Calculated properties

## the gas-phase protolysis Si(OCH3)2(OH)2 + H2O → Si(OCH3)(OH)3 + CH3OH
r2SCAN-D4//ωB97X-D3(BJ) results
remark: the same calculation in ωB97M-V missed its lab check on activation energies
Δ‡H at 298 K (singlet PES, referenced to separated reactants): 64.2 kJ/mol

## gas-phase oxidative addition of H2O to Ru(CH2CHCH2)2 to form RuH(CH2CHCH2)2(OH)
PW6B95-D3(BJ)//ωB97X-D3(BJ) results
remark: the same calculation in ωB97M-V missed its lab check on activation energies
Δ‡H at 298 K (singlet PES, referenced to separated reactants): 38.0 kJ/mol

## gas-phase oxidative addition of CH3CH2I at Rh(hfac)(CO)2 to form Rh(C2H5)(hfac)I(CO)2, hfac: hexafluoroacetylacetonate
PBE0-D3(BJ)//ωB97X-D3(BJ) results
remark: the same calculation in ωB97M-V missed its lab check on activation energies; backside and radical paths weren't searched
Δ‡H at 298 K (singlet PES, referenced to separated reactants): 127.7 kJ/mol

## the gas-phase oxidative addition Co(CH2CHCH2)(CO)2 + CH3OH → CoH(CH2CHCH2)(CH3O)(CO)2
r2SCAN-D4//ωB97X-D3(BJ) results
remark: the same calculation in ωB97M-V missed its lab check on activation energies
Δ‡H at 298 K (singlet PES, referenced to separated reactants): 96.1 kJ/mol

## the gas-phase oxygen transfer Ir(hfac)(CO) + N2O → IrO(hfac)(CO) + N2, hfac: hexafluoroacetylacetonate
PBE0-D3(BJ)//ωB97X-D3(BJ) results
remark: the same calculation in ωB97M-V missed its lab check on activation energies; strong spin-orbit coupling is left out; a far lower saddle may exist
Δ‡H at 298 K (singlet PES, referenced to separated reactants): 2.5 kJ/mol

## homogeneous gas-phase protolytic reaction between WH(O)2Cl and H2 producing WH2(O)2 and HCl
PW6B95-D3(BJ)//ωB97X-D3(BJ) results
remark: the same calculation in ωB97M-V missed its lab check on activation energies; the saddle lies below the separated products
Δ‡H at 298 K (singlet PES, referenced to separated reactants): 134.4 kJ/mol

## TiH3F + SiH4 → TiH4 + SiH3F (gas-phase ligand exchange)
ωB97M-V//ωB97X-D3(BJ) results
remark: not checked against measurements; the saddle lies below the separated products
Δ‡H at 298 K (singlet PES, referenced to separated reactants): 94.5 kJ/mol

## abstraction reaction H + Zr(N(CH3)2)4 → Zr(CH3NCH2)(N(CH3)2)3 + H2 (gas phase)
r2SCAN-D4//ωB97X-D3(BJ) results
remark: the same calculation in ωB97M-V missed its lab check on activation energies
298 K activation enthalpy for the doublet channel measured from the separated-reactant asymptote: -21.9 kJ/mol

## homogeneous gas-phase protolytic reaction between Rh(CH3O)2Cl and CH3OH producing Rh(CH3O)3 and HCl
r2SCAN-D4//ωB97X-D3(BJ) results
remark: the same calculation in ωB97M-V missed its lab check on activation energies; the saddle lies below the separated products
Δ‡H at 298 K (singlet PES, referenced to separated reactants): 34.4 kJ/mol

## gas-phase silylation MoCp2Cl2 + SiH4 → Mo(SiH3)CpCl2 + CpH
r2SCAN-D4//ωB97X-D3(BJ) results
remark: not checked against measurements; part of the path wasn't followed, so the barrier may be higher
Δ‡H at 298 K (singlet PES, referenced to separated reactants): 165.1 kJ/mol

## gas-phase ligand exchange Ir(hfac)(CO)2 + SiH2Cl2 → IrCl(CO)2 + SiH2ClOC(CF3)(CHC(CF3)(O)), hfac: hexafluoroacetylacetonate
PW6B95-D3(BJ)//ωB97X-D3(BJ) results
remark: not checked against measurements; the saddle lies below the separated products
Δ‡H at 298 K (singlet PES, referenced to separated reactants): 89.6 kJ/mol

## the gas-phase oxidative addition Rh(Me-amd)(CO)2 + CH4 → RhH(Me-amd)(CH3)(CO)2, Me-amd: N,N'-dimethylacetamidinate
PW6B95-D3(BJ)//ωB97X-D3(BJ) results
remark: the same calculation in ωB97M-V missed its lab check on activation energies
Δ‡H at 298 K (singlet PES, referenced to separated reactants): 171.2 kJ/mol